## Sc5Ir6Sn (space group C2/m), neutral B interstitial, 24-atom cell
DFT-HSE06 results
mean density of states in a window of roughly ±0.4 eV centred on E_F: 0.224 states/eV per atom

## TaP2 (space group P-1)
DFT-HSE06 results
calculated energy band gap: 0.00 eV